gallium arsenide (GaAs) (F-43m), in tension along [221], other stresses relaxed; DFT (r2SCAN); Ga-As bond length (most elongated bond of this type) under a tensile strain of 0%: 2.455 Å; Ga-As bond length (most elongated bond of this type) under a tensile strain of 1%: 2.468 Å; Ga-As bond length (most elongated bond of this type) under a tensile strain of 2.5%: 2.489 Å; Ga-As bond length (most elongated bond of this type) under a tensile strain of 5%: 2.526 Å; Ga-As bond length (most elongated bond of this type) under a tensile strain of 7.5%: 2.566 Å; Ga-As bond length (most elongated bond of this type) under a tensile strain of 10%: 2.613 Å